Simulation summary

| Compound | Symmetry | System | Functional | Ionization potential (IP) [eV] |
|---|---|---|---|---|
| Sb2SeTe2 | C2/m | (010) surface, 6.3 Å film | DFT (PBE) | 4.37 |